formula  case  theory  Bader charge of the reacting W atom at the transition state [e]  Bader charge of the reacting C atom at the transition state [e]  Bader charge of the reacting H atom at the transition state [e]
bare W(110) slab  reaction Mo(cht)(CO)3 → C10H7MoO3* + H* (by C-H scission; Mo(cht)(CO)3 = tricarbonyl(cycloheptatriene)molybdenum) at a full inhibitor layer of aniline (bound by aniline → C6H6N* + ½ H2; 2.0 per nm²), less one molecule per cell,, 1.48 nm² cell  r2SCAN+rVV10  0.24  -0.40  -0.15